First-principles data

With LDA (VWN), we obtain for tetragonal tricopper silicide in P4/mmm (on the lattice of Ru3Si) an electronic DOS in a window of about ±0.2 eV centered on the Fermi energy of 0.294 states/eV per atom and an average v_F of 8.364 10⁵ m/s. With HSE12s, we obtain for trigonal Ru₂NiAl₃ in P-3m1 (at 2.5 GPa) (remark: without LO-TO splitting) a highest Γ-point phonon frequency of 373 cm-1. With mBEEF, we obtain for hexagonal MgPt₂Zn₃ in P6/mmm a cell volume per atom of 15.8 Å3/atom. With DFT-r2SCAN, we obtain for rhombohedral sodium tantalate in R3c a calculated density of 7.070 g cm⁻³, an average nearest-neighbour interatomic distance of 2.027 Å, an a of 5.486 Å, a unit-cell edge length c of 13.62 Å and a mean distance between the sodium site and the 6 closest atoms of 2.507 Å. Experimentally, NaTaO3 (Pnma) has a density of 7.127 g/cm³ (single crystal). With r2SCAN+rVV10, we obtain for cubic CoPdSi in F-43m a cell volume per atom of 13.4 Å3/atom. Calculations on cubic gallium niobate in F-43m (+1.5% uniaxial strain along [110]) with PET-OMat-S (machine-learned potential) yield an E_strain of 0.926 meV/atom and a stress along the uniaxial loading direction (positive for tension) of 0.763 GPa. With LDA (VWN), we obtain for trigonal AgIrS₂ in P-3m1 (remark: doubtful: the gap is so narrow that the bands may be inverted) an electron effective mass of 0.21 mₑ. Calculations on hexagonal RuNi₂Cu in P-6m2 (+1% biaxial strain in the (11-20) plane) with MN12-L yield a computed bandgap of 0.00 eV. Calculations on In2Al2AsSb3 in P-4m2 with DFT-PBEsol yield a minimum optical phonon frequency ω_min at the Γ point (imaginary modes negative) of 42.76 cm-1. Calculations on tetragonal CaAg₂Se₂ in I4/mmm with HSE12s yield a computed bandgap of 1.09 eV. With DFT-HSE06, we obtain for tetragonal MoGeSi in I4mm a computed bandgap of 0.00 eV. With PET-OMat-S (machine-learned potential), we obtain for monoclinic zinc thiogallate in C2/m (remark: doubtful: it includes the strain energy of another functional's geometry) a formation energy from the elements of -0.64 eV per atom. With DFT-HSE06, we obtain for HfMoSi2C4 in P3m1 (-2% biaxial strain in the (0001) plane) an E_strain of 13.77 meV/atom and a mean in-plane normal stress in the tension-positive convention of -9.162 GPa. With DFT-PBEsol, we obtain for monoclinic Na₃La₃S₃Te₂Se in Cm a computed bandgap of 1.81 eV. With LDA (VWN), we obtain for CrSnO2 in P63/mmc a maximum site-projected spin moment of 2.626 μB. With PET-OMAD-S (machine-learned potential), we obtain for rock-salt silver iodide a bulk modulus K of 43 GPa. In the lab, it shows a bulk modulus of 26 GPa (B1, 298 K, high-pressure phase, extrapolated to zero pressure, Birch-Murnaghan fit with K0' assumed 5.4, high-pressure X-ray diffraction). Calculations on Cs2Cd2SSe2 in C2/m with DFT-PBEsol yield a harmonic mean of the directional hole effective masses of 0.618 mₑ, a Hill-averaged shear modulus G_H of 10.40 GPa, a modulus of elasticity (Hill average) of 26.88 GPa, a Poisson's ratio (Hill) of 0.292 and a polycrystalline longitudinal elastic wave velocity v_l of 2.672 km/s. Calculations on ZrSn2Se6 in R-3 with rVV10 yield a cell volume per atom of 27.0 Å3/atom. With DFT-HSE06, we obtain for orthorhombic GaAl₄PAs₄ in Imm2 a cell volume per atom of 22.4 Å3/atom. Calculations on trigonal Ga₃NPAs in P3m1 with PET-OMat-S (machine-learned potential) yield a cell volume per atom of 18.6 Å3/atom. Calculations on rhombohedral CuGePTe in R3m with DFT-PBEsol yield a minimum optical phonon frequency ω_min at the Γ point (imaginary modes negative) of 50.43 cm-1. With PET-MAD-S 1.6 (machine-learned potential), we obtain for SrLaGa4 in I-4m2 (remark: without LO-TO splitting) a highest Γ-point phonon frequency of 207 cm-1. Calculations on Zr2Nb5 in R-3m with AM05 yield an electronic DOS in a window of about ±0.2 eV centered on the Fermi energy of 1.698 states/eV per atom. With HSE03+SOC, we obtain for Lu2InGe in Amm2 an electronic DOS in a window of about ±0.2 eV centered on the Fermi energy of 0.489 states/eV per atom and an average v_F of 4.853 10⁵ m/s. With DFT-r2SCAN, we obtain for AlIn2Se2S2 in C2/m a calculated density of 5.130 g cm⁻³, an average nearest-neighbour interatomic distance of 2.595 Å, an a of 12.27 Å, a b-axis length of 3.747 Å, a unit-cell edge length c of 6.845 Å and an angle β between the conventional lattice vectors a and c of 100.1 degrees. Calculations on CaCd2Zn2Te5 in R3m with DFT-PBEsol yield a formation energy from the elements of -0.53 eV per atom. With DFT-PBEsol, we obtain for Ni3Zn3Si in R-3m (on the lattice of Ni3Zn3Ga) (remark: doubtful) an electronic DOS in a window of about ±0.2 eV centered on the Fermi energy of 0.500 states/eV per atom. With DFT (LDA), we obtain for cubic aluminum monotelluride in Fm-3m (remark: doubtful: it includes the strain energy of another functional's geometry) a relative energy vs. the R3m polymorph of 78.80 meV/atom. With DFT-r2SCAN, we obtain for Hf4TaNbC6 in C2/m a cell volume per atom of 12.0 Å3/atom. With DFT-PBEsol, we obtain for orthorhombic boron sulfide in Cmc2₁ (-0.5% uniaxial strain along [100]) a static ε_r of 8.6. Calculations on cubic MgRhPdZn in F-43m with DFT-HSE06 yield a bulk modulus K of 139 GPa. Calculations on beta-cristobalite silica in I-42d with r2SCANh yield a computed bandgap of 7.43 eV. When SiO2 (amorphous, fused silica) is measured, the band gap is 9.0 eV (298 K).